According to HISS, triclinic V$_3$GaO$_8$ (space group No. 1) has a theoretical occupied-unoccupied gap of 1.743 eV and a highest spin moment of any atom of 0.815 Bohr magnetons.

At the DFT-HSE06 level, neutral interstitial Mg (Mg$_{\mathrm{i}}$) in triclinic Mg$_2$Pb$_5$Se$_7$ (space group No. 2) (cell size N$_{atoms}$ = 28) shows a theoretical occupied-unoccupied gap of 0.000 eV.